{"compound": "amorphous InGaZnO4 of low density (5.24 g/cm³)", "system": "Zn atom (bonded to 3 O; 3.66 Å from the defect) at interstitial H (charge -1; as H on metal; nearest metals In at 1.7 Å, Ga at 3.1 Å, Ga at 3.5 Å, Zn at 3.7 Å and Ga at 3.7 Å)", "method": "HSE06 on r2SCAN geometries", "remark": "such values missed their lab check; a learned potential made the glass; usually not the lowest form at this charge", "⁶⁷Zn quadrupolar coupling constant C_Q [MHz]": 48.8}